ordered GaTe₀.₅Se₀.₅, nanosheet, bilayer, one layer rotated by 180°, Se at the hollow site
functional: r2SCAN
remark: doubtful
ionization potential (IP): 5.04 eV

Mg₂Ga₂S₅, nanosheet, double layer, interlayer rotation 180°, S–S eclipsed across the interface
functional: HSE06+D3
ionization potential (IP): 6.09 eV

CaMgSbI, nanosheet, bilayer, parallel stacking, I over Ca
functional: r2SCAN+D3(BJ)
ionization potential (IP): 5.44 eV

LuOBr (lutetium oxybromide), nanosheet, bilayer, parallel stacking, Br over Lu
functional: r2SCAN+D3(BJ)
ionization potential (IP): 7.42 eV